Simulation summary

| formula | symmetry | system | method | result |
|---|---|---|---|---|
| Ir-Al compound IrAl | Pm-3m, No. 221 | lattice fixed to that of NiAl | r2SCAN | D(E) averaged from about 0.2 eV below to about 0.2 eV above E_F 0.162 states/eV per atom; Fermi-surface average of v_F 5.885 10⁵ m/s |
| iron tantalum sulfide (FeTaS4) | P-6m2, No. 187 | +3% (0001) biaxial strain | WC | D(E) averaged from about 0.2 eV below to about 0.2 eV above E_F 0.683 states/eV per atom; spin polarisation near the Fermi level -20.04 %; maximum site-projected spin moment 1.622 μB |